DFT results

When the reaction Si2Cl6* → SiCl2SiCl3* + Cl* on Co/Si-terminated CoSi(100) precovered with 3.4 CO per nm² (1.17 nm² cell) is calculated with rev-vdW-DF2 (remark: this method missed its lab check on clean surfaces' barriers; any barrier to entering the layer is left out), the energy of the transition state relative to the gas-phase reactant is -1.03 eV.